When a neutral Sn-on-Ga antisite in Ca3PtGa3Sn2 in P31m (27-atom cell) is calculated with optB88-vdW, the density of states within about 0.4 eV of the Fermi level is 0.308 states/eV per atom. We ran PBEsol on As substituting for S (site 2 of 3) in Ba2Sn3S8 in C2/m (1 in 16) and found that its calculated gap between filled and empty levels is 0.119 eV.